{"compound": "vitreous GeO₂", "system": "one He atom, at one cell's bottleneck, in a ring of 6 Ge and 6 O atoms, centred 2.1 Å from the nearest atom of the undisturbed glass, closest contact He to O 2.43 Å", "method": "rev-vdW-DF2 on r²SCAN+rVV10 geometries", "remark": "not checked against measurements; a learned potential made the glass", "barrier to permeation (highest point of the easiest path through the glass, relative to the free gas) [eV]": 0.23, "barrier to diffusion (highest point of the easiest path through the glass, relative to the lowest site) [eV]": 0.28}
{"compound": "vitreous GeSe₂", "system": "one CO2 molecule, closest guest–host pair O···Se at 2.97 Å, in one cell's bottleneck centred 2.13 Å from the nearest atom of the glass without the guest", "method": "rev-vdW-DF2 on r²SCAN+rVV10 geometries", "remark": "not checked against measurements; a learned potential made the glass", "barrier to permeation (highest point of the easiest path through the glass, relative to the free gas) [eV]": 0.40, "barrier to diffusion (highest point of the easiest path through the glass, relative to the lowest site) [eV]": 0.84}